Calculated properties

Compound  Space group  Theory  Static dielectric constant κ
Ga4CN2O  No. 121  r2SCAN  11.4